First-principles data

When a (10-10)-oriented surface of Y<sub>3</sub>AsS<sub>2</sub> [P-3m1, No. 164] (slab thickness = 3.4 Å) is calculated with HSE06 hybrid DFT (remark: doubtful: the k-points may have missed a band edge, or a crossing of bands), the theoretical minimum direct band gap is 0.813 eV.
When an isolated sheet of ZrSn<sub>2</sub>S<sub>2</sub>Se<sub>4</sub> [C2/m, No. 12] (thickness of 2 layers) is calculated with HSE06+D3 (remark: doubtful: differences from other cells or methods may come from unequal k-meshes, smearings or other settings), the theoretical minimum direct band gap is 1.524 eV.
We ran mBEEF on the (110) facet of monoclinic Pb3SSeTe [P2_1/m] (7.7 Å film) and found that its theoretical minimum direct band gap is 1.573 eV.
When a (001)-oriented surface of IrSbTe [P2<sub>1</sub>3, No. 198] (slab thickness = 6.4 Å) is calculated with TASK, the theoretical minimum direct band gap is 0.615 eV.
We ran HSEsol on CaZnP (calcium zinc phosphide) [C2/m, No. 12] and found that its theoretical minimum direct band gap is 1.200 eV.
We ran HSE06 hybrid DFT on a (100)-oriented surface of BaAl<sub>2</sub>S<sub>4</sub> (barium aluminum sulfide) [P4/nbm, No. 125] (slab thickness = 7.7 Å) and found that its theoretical minimum direct band gap is 4.515 eV. When bulk BaAl2S4 (cubic, Pa-3) is measured, the band gap is 4.1 eV.
When a (100)-oriented surface of NbVO<sub>5</sub> (niobium vanadium oxide) [P4/nmm, No. 129] (slab thickness = 10.2 Å) is calculated with PBEsol+U, the theoretical minimum direct band gap is 2.123 eV.
When Ti2Pt3Se10 [C2/m] is calculated with r2SCAN+D3(BJ), the theoretical minimum direct band gap is 0.191 eV.